TiNb₂O₇ (P1) by DFT (r2SCAN) -> electron density-of-states effective mass 1.2 m0, N_C (300 K) 3.1e+19 cm^-3, energy difference between the first and second conduction bands 0.27 eV, effective mass of a hole (m*_h) 12 m0, hole density-of-states effective mass 9.8 m0, 300 K effective density of valence-band states N_V 7.7e+20 cm^-3
TiNi₄Ir (C2/m) by DFT (r2SCAN) -> abs(m_spin) on Ni (SOC) 0.00 Bohr magnetons, abs(m_spin) on Ir (SOC) 0.00 Bohr magnetons, total m_s (with SOC) 0.00 μB per formula unit
BaDyFe₂O₅ (Pmma) by r²SCAN+U shifted to the HSE06 gap (remark: 4f levels left out) -> calculated E_onset − E_g 0.41 eV, direct absorption onset at α = 10 μm⁻¹ 3.25 eV, α_direct at λ = 589 nm 0.15 per μm, ideal solar cell efficiency for a 0.5 μm thick absorber with direct absorption only 8.1 %
Ca2Pt3CuSi4 (P-4m2) by DFT (r2SCAN) -> avg. Bader vol. (Ca) 12.8 Å^3, avg. Bader vol. (Pt) 25.8 Å^3, avg. Bader vol. (Cu) 14.6 Å^3, avg. Bader vol. (Si) 13.4 Å^3